DFT results

With r2SCAN, we obtain for O segregated at the Σ3 (112)[1$\bar{1}$0] symmetric tilt grain boundary in fcc Ir (solute concentration at the boundary of 1 atom/0.72 nm²) (remark: this method missed its lab check) a segregation energy from a substitutional site in bulk Ir (negative if bound) (most stable site) of -0.66 eV.